First-principles data

According to SevenNet-0 (machine-learned potential), In2Al2As3Sb (Fmm2) has a formation energy from the elements of -0.30 eV atom⁻¹.